Computed values

Calculations on AlC<sub>2</sub>W<sub>3</sub> in P6<sub>3</sub>/mmc (-0.8% uniaxial strain along [0001]) with DFT (PBEsol) yield a density of states within about 0.4 eV of the Fermi level of 0.643 states/eV per atom, an energy relative to the unstrained cell of 0.718 meV/atom and a uniaxial stress, positive in tension of -2.361 GPa.